At the TASK level, a near-interface oxygen interstitial in SiO2/4H-SiC(11-20) (depth of 0.6 Å in amorphous SiO2 from interface 1, 2 Si neighbor(s) in charge state +2, 2 Si neighbor(s) in charge state -2) (remark: one site in one model; a metastable level in HSE06; its rebonding leaves an atom further out short of a bond; not converged with the cell's size; its depth differs with its charge; the same calculation in HSE06 missed its lab check) shows a -1/-2 CTL referenced to the 4H-SiC VBM of 1.63 eV. At the dielectric-dependent range-separated hybrid r2SCAN level, free-standing puckered SnSe ML with F at one Se site (remark: a charge is only barely stable) shows a charge state with the lowest formation energy at midgap E_F of 1 e, a highest stable charge state of 1 e and a smallest stable q (signed) of -2 e.